Computed values

| Formula | Symmetry | Method | Remark | Formation energy referenced to the I4/mcm phases of KAu$_{4}$Sn$_{2}$ and KAu$_{4}$Ge$_{2}$ [meV atom⁻¹] |
|---|---|---|---|---|
| K$_{2}$Au$_{8}$SnGe$_{3}$ | Fmm2, #42 | WC | doubtful: it includes the strain energy of another functional's geometry | 3.212 |
| KAu$_{4}$SnGe | Ima2, #46 | GGA-PBE | doubtful: the cell and its end members may not have kept one structure | 4.322 |